Simulation summary

compound  case  method  remark  result
methylated amorphous SiO2 (a model of SiOCH), with 2.8 Si-CH3 and 1.4 OH per nm²  reaction O-H* + Hf(NMe2)4 → O-Hf(NMe2)3* + HNMe2 (Hf(NMe2)4 = tetrakis(dimethylamido)hafnium) at a full inhibitor layer of bis(dimethylamino)dimethylsilane (bound by SiMe2(NMe2)2 + H* → SiC4H12N* + C2H7N; 0.7 per nm²), 1.45 nm² cell  ωB97M-V//r²SCAN+rVV10  not checked against measurements; one patch of a glass that a learned potential made; the slab may have a lower form; the top may be a constrained point on the way into the layer  transition-state level, with the zero of energy at the separated reactants -0.36 eV
a-Si3N4 with 4.3 NH2/nm² and 4.3 NH/nm²  reaction N-H* + Ru(EtCp)2 → N-Ru(EtCp)* + EtCpH (Ru(EtCp)2 = bis(ethylcyclopentadienyl)ruthenium) at a full inhibitor layer of acetic acid (bound by AcOH + NH2* → C2H3O2* + NH3; 4.3 per nm²), less one molecule per cell,, 1.16 nm² supercell  ωB97M-V//r²SCAN+rVV10  not checked against measurements; a spectator ligand has slipped on or left its metal; an unconfirmed saddle; its edge-sharing tetrahedra may be unusually reactive; one patch of a glass that a learned potential made; the slab has a lower form  transition-state level, with the zero of energy at the separated reactants 2.50 eV; activation energy from the adsorbed state 3.62 eV; increase in TS energy caused by the inhibitor, relative to the uninhibited surface, each at its best site 0.51 eV
Ru(0001) (clean surface)  reaction Ru(tmm)(CO)3 → C7H5O3Ru* + H* (by C-H scission; Ru(tmm)(CO)3 = tricarbonyl(trimethylenemethane)ruthenium) at a full inhibitor layer of pentanenitrile (bound by BuCN → C5H8N* + ½ H2; 2.5 per nm²), 1.57 nm² supercell  r²SCAN+rVV10  not checked against measurements  transition-state level, with the zero of energy at the separated reactants 0.36 eV; activation energy from the adsorbed state 1.09 eV; increase in TS energy caused by the inhibitor, relative to the uninhibited surface, each at its best site 3.99 eV; ΔE, separated reactants → adsorbed products -0.09 eV
amorphous Al2O3 with 7.2 OH per nm²  reaction O-H* + Mo(MeCp)(CO)2(NO) → O-Mo(CO)2(NO)* + MeCpH (Mo(MeCp)(CO)2(NO) = dicarbonyl(methylcyclopentadienyl)(nitrosyl)molybdenum) at a full inhibitor layer of acetylacetone (enol) (bound by Hacac + OH* → C5H7O2* + H2O; 3.6 per nm²), less one molecule per cell,, 1.11 nm² cell  r²SCAN+rVV10  not checked against measurements; one patch of a glass that a learned potential made; the slab has a lower form  transition-state level, with the zero of energy at the separated reactants 1.15 eV; activation energy from the adsorbed state 1.82 eV; increase in TS energy caused by the inhibitor, relative to the uninhibited surface, each at its best site 0.97 eV; ΔE, separated reactants → adsorbed products 0.65 eV; energy of the separated products relative to the separated reactants 0.77 eV